First-principles data

Formula	Symmetry	System	Functional	Remark	Result
MgCu₂SiS₃Se	Cm	Cl atom occupying a S lattice site (site 1 of 2), 1 out of 15	evGW@r2SCAN	-	theoretical widest band gap in the vicinity of the Fermi level 1.601 eV; theoretical gap between the highest occupied and lowest unoccupied levels 1.601 eV
potassium cadmium tin sulfide (K₂CdSnS₄)	C2	-	r2SCAN+D3(BJ)	-	E_f -1.10 eV atom⁻¹
US₂O₉	P-1	N atom occupying an O lattice site (site 1 of 9), 1 out of 18	r²SCAN	-	net magnetic moment of the simulation cell (spin only) 0.999 μB; largest on-site spin moment 0.562 μB
hafnium oxide (Hf₃O)	P6₃22	-	r²SCAN	-	E_f -1.51 eV atom⁻¹
U₂N₂Te(1 0 1)	I4/mmm	7.3 Å thick layer	r2SCAN+SOC	-	work function φ 2.42 eV
C15 ScAl₂	-	Si atom occupying an Al lattice site, 1 out of 16	optB88-vdW	-	electronic density of states near the Fermi level (within about 0.4 eV) 0.511 states/eV per atom
Zr₃S₂Se₄	C2/m	-	r2SCAN+D3(BJ)	-	average spacing between neighboring layers 6.109 Å
Y2Ga2ICl7	P1	-	r2SCAN+rVV10	-	theoretical band gap 2.81 eV
yttrium aluminum silicide (Y₂Al₃Si₂)	C2/m	(1 0 0)-oriented surface, 9.9 Å thick layer	HSE06	doubtful: it includes the strain energy of another functional's geometry	surface energy σ 1.34 J m-2
intermetallic Pt₅AgZn₆(0 1 0)	Cmmm	12.0 Å thick layer	r²SCAN	-	surface energy σ 1.67 J m-2
Mg5Sn2	Ibam	(110) surface, 13.1 Å film	OFR2	doubtful: it includes the strain energy of another functional's geometry	surface energy σ 0.53 J m-2
FeCoNi3	I4mm	(100) surface, 6.1 Å film	r²SCAN	-	average nearest-neighbor distance 2.381 Å; slab thickness between the outermost nuclei 4.776 Å; shortest interatomic distance 2.313 Å
intermetallic AuInBi	R-3m	-	r²SCAN	-	electronic density of states near the Fermi level (within about 0.2 eV) 0.348 states/eV per atom
iron cobalt silicide (FeCo₃Si₄)	R3	neutral Co antisite on the Si site (next to 5 Co, 2 Fe and 6 Si), 32 atoms per supercell	PBEsol	-	electronic density of states near the Fermi level (within about 0.4 eV) 0.710 states/eV per atom; spin polarization near E_F -22.04 %; net magnetic moment of the simulation cell (spin only) 7.071 μB; largest on-site spin moment 1.688 μB
ordered Zn₀.₅Cd₀.₅SnO₃	R32	-	HSE06	-	E_f -1.51 eV atom⁻¹
cubic CaSiO3 perovskite	Pm-3m	W substituting for Ca, 1 in 8	r²SCAN	-	a 3.577 Å; average of the 12 shortest interatomic distances from the doping site 2.550 Å; ΔV/V (per-atom volumes) 0.486 %